First-principles data

Task: estimate the PBEsol at r2SCAN's lattice result for Mg on C's site next to N on C's site in C [Fd-3m] (charge +1, C3v symmetry).
Answer: mean distance from N to 3 C neighbours (for the defect's N) 1.485 Å